Task: estimate the PBEsol+DMFT result for infinite-layer CuSrO2 (uniaxial ε_[100] = +2.25%, ε_⊥ = 0).
Answer: maximum dynamically screened moment of a d shell in the paramagnetic state 0.139 Bohr magnetons, maximum equal-time d-shell moment 0.735 Bohr magnetons and m*/m_band 1.490

Q: What does PBEsol+DMFT give for GaZn3Mn4Si4 (#38)?
A: The maximum dynamically screened moment of a d shell in the paramagnetic state is 2.039 Bohr magnetons and the maximum equal-time d-shell moment is 2.614 Bohr magnetons.

Task: estimate the PBEsol+DMFT result for TiMo2CN2 (Cm).
Answer: maximum dynamically screened moment of a d shell in the paramagnetic state 0.074 Bohr magnetons, maximum equal-time d-shell moment 1.678 Bohr magnetons and m*/m_band 1.098

Q: What does PBEsol+DMFT give for Al2PtRh (#65)?
A: The maximum dynamically screened moment of a d shell in the paramagnetic state is 0.041 Bohr magnetons, the maximum equal-time d-shell moment is 1.114 Bohr magnetons and the m*/m_band is 1.039.

Task: estimate the PBEsol+DMFT result for AlV5 (#65) (lattice fixed to that of Nb5Al).
Answer: maximum dynamically screened moment of a d shell in the paramagnetic state 1.757 Bohr magnetons, maximum equal-time d-shell moment 2.562 Bohr magnetons and m*/m_band 2.264

Task: estimate the PBEsol+DMFT result for PdWTiHf (#99) (lattice fixed to that of HfTiNbPd).
Answer: maximum dynamically screened moment of a d shell in the paramagnetic state 0.090 Bohr magnetons, maximum equal-time d-shell moment 1.604 Bohr magnetons and m*/m_band 1.059

Task: estimate the PBEsol+DMFT result for yttrium orthochromite (#167) (lattice fixed to that of LaCrO3).
Answer: maximum dynamically screened moment of a d shell in the paramagnetic state 2.901 Bohr magnetons and maximum equal-time d-shell moment 3.046 Bohr magnetons

Task: estimate the PBEsol+DMFT result for Mo2Ta3 (#166).
Answer: maximum dynamically screened moment of a d shell in the paramagnetic state 0.008 Bohr magnetons, maximum equal-time d-shell moment 1.710 Bohr magnetons and m*/m_band 1.026

Q: What does PBEsol+DMFT give for VHf3C4 (#221)?
A: The maximum dynamically screened moment of a d shell in the paramagnetic state is 0.194 Bohr magnetons, the maximum equal-time d-shell moment is 1.757 Bohr magnetons and the m*/m_band is 1.113.

Task: estimate the PBEsol+DMFT result for Pt2RhTa3 (#123).
Answer: maximum dynamically screened moment of a d shell in the paramagnetic state 0.033 Bohr magnetons, maximum equal-time d-shell moment 1.262 Bohr magnetons and m*/m_band 1.011

Q: What does PBEsol+DMFT give for AgRh2Y3 (#123)?
A: The maximum dynamically screened moment of a d shell in the paramagnetic state is 0.069 Bohr magnetons, the maximum equal-time d-shell moment is 1.190 Bohr magnetons and the m*/m_band is 1.051.

Q: What does PBEsol+DMFT give for VTa5C3 (#156)?
A: The maximum dynamically screened moment of a d shell in the paramagnetic state is 0.118 Bohr magnetons, the maximum equal-time d-shell moment is 1.777 Bohr magnetons and the m*/m_band is 1.087.

Task: estimate the PBEsol+DMFT result for VTiZr2N4 (#156).
Answer: maximum dynamically screened moment of a d shell in the paramagnetic state 0.364 Bohr magnetons, maximum equal-time d-shell moment 1.759 Bohr magnetons and m*/m_band 1.222

Task: estimate the PBEsol+DMFT result for IrAgNiCo (#25) (+0.5% strain applied along the [010] axis).
Answer: maximum dynamically screened moment of a d shell in the paramagnetic state 1.223 Bohr magnetons, maximum equal-time d-shell moment 1.778 Bohr magnetons and m*/m_band 2.654

Q: What does PBEsol+DMFT give for Ti3ZrTe8 (#166) (-1.5% strain applied along the [1-100] axis)?
A: The maximum dynamically screened moment of a d shell in the paramagnetic state is 0.126 Bohr magnetons, the maximum equal-time d-shell moment is 1.538 Bohr magnetons and the m*/m_band is 1.128.

Q: What does PBEsol+DMFT give for Mn4TiNb (#216)?
A: The maximum dynamically screened moment of a d shell in the paramagnetic state is 0.604 Bohr magnetons, the maximum equal-time d-shell moment is 2.075 Bohr magnetons and the m*/m_band is 1.568.

Task: estimate the PBEsol+DMFT result for Ni4Mn4Fe (#139) (remark: not the ground state).
Answer: maximum dynamically screened moment of a d shell in the paramagnetic state 1.146 Bohr magnetons, maximum equal-time d-shell moment 2.271 Bohr magnetons and m*/m_band 2.159

Task: estimate the PBEsol+DMFT result for In2CoPd (#225).
Answer: maximum dynamically screened moment of a d shell in the paramagnetic state 0.780 Bohr magnetons, maximum equal-time d-shell moment 1.495 Bohr magnetons and m*/m_band 2.228

Task: estimate the PBEsol+DMFT result for titanium(IV) oxide-II.
Answer: maximum dynamically screened moment of a d shell in the paramagnetic state 0.028 Bohr magnetons and maximum equal-time d-shell moment 1.155 Bohr magnetons

Q: What does PBEsol+DMFT give for Ni4AgNb (#216)?
A: The maximum dynamically screened moment of a d shell in the paramagnetic state is 0.081 Bohr magnetons, the maximum equal-time d-shell moment is 1.770 Bohr magnetons and the m*/m_band is 1.492.

Task: estimate the PBEsol+DMFT result for niobium(III) nitride (#109) ((001) biaxial strain, ε = -2.4%).
Answer: maximum dynamically screened moment of a d shell in the paramagnetic state 0.053 Bohr magnetons and maximum equal-time d-shell moment 1.569 Bohr magnetons

Task: estimate the PBEsol+DMFT result for NiZrO3 (R-3) (+1.5% biaxial strain in the (10-10) plane).
Answer: maximum dynamically screened moment of a d shell in the paramagnetic state 1.887 Bohr magnetons and maximum equal-time d-shell moment 1.920 Bohr magnetons

Task: estimate the PBEsol+DMFT result for Na2RhO2F (P-3m1).
Answer: maximum dynamically screened moment of a d shell in the paramagnetic state 0.035 Bohr magnetons and maximum equal-time d-shell moment 0.997 Bohr magnetons

Q: What does PBEsol+DMFT give for SrCa2LaNi (P4/mmm)?
A: The maximum dynamically screened moment of a d shell in the paramagnetic state is 0.007 Bohr magnetons, the maximum equal-time d-shell moment is 0.922 Bohr magnetons and the m*/m_band is 1.023.